Calculated properties

1. Br5Cs2OTa (I4mm, tetragonal), at 1.5 GPa: SG4 volume 30.6 Å³ per atom
2. Ag2BiK3NaSb (Pm, monoclinic), Pm order with 48% unlike pairs: HSE06 hybrid DFT volume 33.8 Å³ per atom